BaPb (Cmcm, No. 63) by r²SCAN + SOC (remark: The undoped crystal's own electrons and holes change the coefficient by 10 μV/K or more up to 10²¹ per cm³ at 300 K, up to 10²¹ at 600 K and up to 10²¹ at 900 K, and the second set's often at heavier doping and lower temperature too. Those values, of which some even have their sign reversed, hang on the overlap, and on giving electrons and holes the same relaxation time. r2SCAN can close a real gap. HSE06 gives these bands no gap) -> intrinsic S at room temperature (DOS scattering model) 5 μV/K, intrinsic S at T = 600 K (DOS scattering model) 18 μV/K, intrinsic S at T = 900 K (DOS scattering model) 28 μV/K
As2BaGe2 (P4_2mc, No. 105) by r²SCAN + SOC (remark: The undoped crystal's own electrons and holes change the coefficient by 10 μV/K or more up to 10¹⁸ per cm³ at 600 K and up to 10¹⁹ at 900 K, and the second set's often at heavier doping and lower temperature too. Those values hang on the gap, and on giving electrons and holes the same relaxation time. r2SCAN usually makes a gap too narrow. HSE06 gives these bands a gap of 0.69 eV) -> intrinsic S at room temperature (DOS scattering model) 479 μV/K, intrinsic S at T = 600 K (DOS scattering model) 283 μV/K, intrinsic S at T = 900 K (DOS scattering model) 206 μV/K